DFT results

InAlSc8N10 in P-1, no. 2 was studied in LDA (remark: doubtful: it includes the strain energy of another functional's geometry), where its E_mix (ref. Sc4InN5 and Sc4AlN5, both C2/m) equals 6.594 meV atom⁻¹.